crystal; symmetry; system; functional; remark; result
gaseous BH2(AsH3)⁻; -; singlet, rearranged, anion of: (arsine)dihydridoboron; ωB97X-D3(BJ); -; "ZPVE 1.188 eV; min. harmonic vib. freq. 195 cm^-1; max. harmonic vib. freq. 2385 cm^-1"
(Y, Nb):ZrO2, antipolar orthorhombic Pbca, Y/(all cations) = 12.5%, Nb/(all cations) = 12.5%; -; zero stress, one Zr24Y4Nb4O64 special quasirandom structure (SQS); r²SCAN+rVV10; -; "effective coordination number of O 3.3; d_mean(O), bond length 2.140 Å"
the gas-phase dissociative ionization e⁻ + WCl3 → WCl2⁺ + Cl + 2 e⁻; -; -; CCSD(T)//ωB97X-D3(BJ); not checked against measurements; reaction threshold energy from thermochemistry at 0 K 12.35 eV
baddeleyite-type hafnium(IV) oxide; -; Mg(Hf)–V(O) center, ground-state configuration in each charge state; HSE06; "the supercell may bias an open shell's anisotropy; a doubtful electronic state; its two charges lie on unlike sites or axes; not checked against measurements"; "ε(-1/-2) − E_VBM at ΔV/V = -1.5% (hydrostatic) 5.010 eV; ε(-1/-2) − E_VBM at ΔV/V = +1.5% (hydrostatic) 4.966 eV; ε(-1/-2) − E_VBM at -2% biaxial (001) strain 5.109 eV; ε(-1/-2) − E_VBM at +2% biaxial (001) strain 4.882 eV; CTL (-1/-2) referenced to the valence band edge at -1% strain, uniaxial loading along [100] 5.026 eV; CTL (-1/-2) referenced to the valence band edge at +1% strain, uniaxial loading along [100] 4.948 eV"
Li5Sn2; R-3m; r2SCAN-relaxed structure; HSE06 + Boltzmann transport with a constant mean free path; the same calculation in r2SCAN missed its lab check; "apparent carrier density 1/(e·abs(⟨RH⟩)) at 295 K 1.83 ×10²² cm⁻³; 295 K Hall mobility per nm of MFP 1.35 cm²/Vs"
amorphous Ga-Zn oxide (Ga:Zn = 2:1); -; "Zn atom (neighbours O at 1.95, 1.96, 2.03 and 2.46 Å; nearest metal Zn at 3.01 Å; 2.07 Å from the defect) at an O vacancy holding one H (charge 0; as H on metal; the missing O was bonded to 2 Ga and 2 Zn; nearest metals Ga at 1.9 Å, Zn at 2.1 Å, Ga at 2.1 Å, Zn at 3.2 Å and Ga at 3.2 Å)"; LAK on r²SCAN geometries; "not checked against measurements; a learned potential made the glass; the isotropic part lacks core polarization; this form is never the stable one in HSE06"; "⁶⁷Zn isotropic hyperfine parameter A_iso 44.2 MHz; principal ⁶⁷Zn HFCC (smallest in magnitude) 40.8 MHz; ⁶⁷Zn hyperfine tensor eigenvalue of second-largest magnitude 41.2 MHz; ⁶⁷Zn hyperfine principal value (largest in magnitude) 50.5 MHz"
amorphous In-Ga-Zn oxide (In:Ga:Zn = 10:1:1); -; "O atom (neighbours Zn at 1.96 Å (which has 5 O), In at 2.11 Å (6 O), In at 2.13 Å (3 O); 3.06 Å from the defect) at an O vacancy holding one H (charge -1; as H on metal; the missing O was bonded to 3 In and 1 Zn; nearest metals In at 1.7 Å, In at 2.0 Å, In at 2.3 Å, In at 3.5 Å and In at 3.9 Å)"; r2SCAN; "such values missed their lab check; a learned potential made the glass; it may ionize in a larger cell; metals trap two of the electrons, and in HSE06 such forms are almost never as stable as charge +1"; "¹⁷O quadrupolar coupling constant C_Q 4.60 MHz; electric-field-gradient (EFG) asymmetry η 0.84"
aqueous-phase Al–O bond scission in the Al2O3 cluster model Al(OH)2(H2O)-OAl(OH)2(H2O) by CH3COOH; -; microsolvated by 3 extra waters, 1 mol/L etchant, metal binds the entering ligand first; r²SCAN-D4/SMD//B3LYP-D4; "this method missed its lab check; the change with temperature is unreliable; the metal has fewer neighbors than in many solids, so may react far more easily than its film; the metal may hold too few waters; ωB97M-V's barriers on metals are below measured ones; forms with a further bridge, which can be much lower, were left out"; lg(k/s⁻¹) per bond from Eyring theory at 80 °C and c(etchant) = 1 mol/L 5.1
reaction Sb(OH)3(g) + e⁻ → Sb(OH)2(g) + OH⁻(g); -; -; B2GP-PLYP-D3(BJ)//ωB97X-D3(BJ); not checked against measurements; reaction threshold energy from thermochemistry at 0 K 2.08 eV
amorphous indium gallium zinc oxide with an atomic ratio of In:Ga:Zn = 2:1:1; -; "In atom (bonded to 5 O; 3.69 Å from the defect) at an O vacancy (charge +2; the missing O was bonded to 3 In; nearest metals In at 2.2 Å, In at 2.5 Å, Ga at 2.7 Å, Zn at 2.7 Å and Zn at 2.8 Å)"; HSE06 on r²SCAN geometries; "such values missed their lab check, which had only other elements; a learned potential made the glass; includes a lasting rearrangement of the glass"; C_Q(¹¹⁵In) -313 MHz
amorphous InGaZnO4 with 6.9 OH groups/nm²; -; "surface O atom (bonded to H and Ga, and to Si of the adsorbate; donating an H bond to O; 0.3 Å above the adsorbate-free surface's top heavy atom) beside intact adsorbed SiMe3Cl, adsorbate coverage of 0.86 per nm²"; PBEsol ΔSCF on r²SCAN+rVV10 geometries; "its lab check passed, but had no case like this; one small patch, and a learned potential made the glass; the surface is metastable, as it has a lower form; partly dissociated, with a bond stretched by over 18%; at best metastable, as a reacted form is lower"; "O 1s binding energy (referenced to the vacuum level of the adsorbate-free surface, calibrated to one measured line) 537.38 eV; O 1s chemical shift referenced to the substrate's own O 1s line 2.74 eV"
Pd single atom on suspended monolayer h-BN containing a four-atom vacancy cluster (N + 3 nearest neighbours); -; -; r²SCAN+rVV10; "this method missed its lab check; the top is a crossing of two electronic states"; "saddle-point energy for passing through, measured from the free-atom limit -6.29 eV; energy change on moving one Pd atom from the bulk to the transition state for crossing the sheet -1.85 eV; transition-state energy of through-layer migration, adatom on the pristine layer as reference -5.00 eV"
RhH(CO)4/Rh(111); -; -; detailed balance with unit sticking on RPBE//rev-vdW-DF2; "the same calculation in rev-vdW-DF2 missed its lab check on binding energies; a bond is so stretched that an adsorbate may be little more than its pieces; some starts fell apart, so it may be short-lived"; "log10 k_des (s⁻¹) at 200 °C -2.7; log10 k_des (s⁻¹) at 300 °C 1.0; log10 k_des (s⁻¹) at 400 °C 3.5"
bixbyite diindium trioxide; -; point defect V(In), charge +2, spin 3/2, on the In site with 6 O at a mean 2.19 Å, about C2 symmetry, nucleus: O with 1 O at 1.31 Å and 1 In at 2.47 Å, 3.51 Å from the atom with the most spin, mean of 2 alike; HSE06; "a lower, rearranged state exists; the state is in doubt; the ground state is unsure"; "smallest-magnitude principal value of the ¹⁷O hyperfine tensor 11.1 MHz; intermediate-magnitude principal value of the ¹⁷O hyperfine tensor 13.1 MHz; ¹⁷O HFC principal value Aii (greatest in magnitude) -72.0 MHz; A_iso^core(¹⁷O) 23.3 MHz"
reaction Cu(C2H5)* → Cu* + C2H5* on Al-terminated θ-CuAl2(001); -; -; harmonic transition-state theory on optB88-vdW//rev-vdW-DF2; the same calculation in rev-vdW-DF2 missed its lab check on barriers; "log10 of the forward rate constant in s⁻¹ at 200 °C 9.0; log10 of the forward rate constant in s⁻¹ at 300 °C 9.5; log10 of the forward rate constant in s⁻¹ at 400 °C 9.9"
gaseous ScCl3; -; N2 bath gas at 100 Pa, reactant at 10 Pa; CCSD(T)//PBE0-D3(BJ); not checked against measurements; "log10 of the equilibrium monomer fraction at 100 °C, per formula unit -8.8; log10 of the equilibrium monomer fraction at 200 °C, per formula unit -5.5; log10 of the equilibrium monomer fraction at 300 °C, per formula unit -3.4; log10 of the equilibrium monomer fraction at 400 °C, per formula unit -2.0"
gaseous Ge(SiH3)2⁻; -; doublet, anion of: bis(silyl)germanium; ωB97X-D3(BJ); -; "Hirshfeld atomic charge of Ge -0.38 e; Hirshfeld charge on each silyl ligand -0.31 e; unpaired spin population on germanium from Hirshfeld analysis 0.74; Hirshfeld spin population on each silyl ligand 0.13"
the gas-phase reaction InH2(SiMe3) → InH2 + SiMe3; -; -; ωB97M-V//PBE0-D3(BJ); not checked against measurements; "BDE at 298 K 265.7 kJ/mol; reaction Gibbs free energy at 298 K and 1 bar 224 kJ/mol; reaction Gibbs free energy at 500 K and 1 bar 194 kJ/mol; reaction Gibbs free energy at 700 K and 1 bar 165 kJ/mol"
oxygen adatom on silicon-precovered ruthenium (0001) (15.7 × 10¹⁴ Si atoms/cm²); -; simulation cell of 1.02 nm² in the surface plane; RPBE//rev-vdW-DF2; "the same calculation in rev-vdW-DF2 missed its lab check on clean surfaces; the layer is metastable"; "formation energy relative to H2O(g) and H2(g) -0.20 eV; adsorption energy penalty vs. the clean surface (positive = weaker binding) -0.02 eV"
second transition state in the aqueous cleavage of the Si-N bond of Si(OH)-NH at a corner of the cage Si4(NH)6, whose other corners bear H (a cluster model of silicon nitride) by HF; -; "3 further explicit waters, etchant at 1 mol/L, associative path; at this point: Si-N breaks"; B3LYP-D4/C-PCM; -; "Si–N(leaving group) distance 2.494 Å; absolute value of the imaginary frequency 152 cm^-1"
TiCpCl3 adsorbed on Si-terminated C54-TiSi2(111); -; -; detailed balance with unit sticking on r²SCAN+rVV10//rev-vdW-DF2; the same calculation in rev-vdW-DF2 missed its lab check on binding energies; "log10 k_des (s⁻¹) at 200 °C 11.3; log10 k_des (s⁻¹) at 300 °C 12.2; log10 k_des (s⁻¹) at 400 °C 12.9"
InGaZnO4 in the R3m structure with 25% Ce occupancy of the In positions (dopant density 3.1×10²¹ cm⁻³); -; crystal with separate Ga and Zn layers, neutral dopants in a periodic supercell, undoped r2SCAN lattice parameters, without SOC; LAK on r²SCAN geometries; "the same calculation in HSE06 missed its lab check; dopant states pin the Fermi level, so the carrier count is an estimate"; "Burstein–Moss shift ΔEBM (undoped host, rigid bands, same electron concentration) 0.654 eV; electron optical mass (pristine host, rigid-band model, same carrier concentration) 0.340 m_e; rigid-band unscreened plasma energy of the pristine host at equal electron density 1.22 eV"
Si dangling bond (Si_3≡Si•) with added F near the Si2N2O/Si(001) interface; -; 1.0 Å from interface 2 on the Si side; r2SCAN; "one site in one model; the site was built around H, so may be tight; a lower structure may be missing; not checked against measurements"; "passivation energy E_pass vs. molecular F2 (EF = Ev + Eg/2 of Si, exothermic if negative) -4.65 eV; reaction energy ΔE of defect + HF → passivated defect + 1/2 H2 (Fermi level at Si midgap, negative when exothermic) -1.83 eV"
the reaction HCOO* → CO2* + H* on W(110); -; -; r²SCAN+rVV10//rev-vdW-DF2; the same calculation in rev-vdW-DF2 missed its lab check; reaction barrier measured from the adsorbed reactant 0.68 eV